{"compound": "Zn₆HgTe₇", "space_group": "R3m", "method": "HSE06 hybrid DFT", "calculated E_g^dir [eV]": 1.369}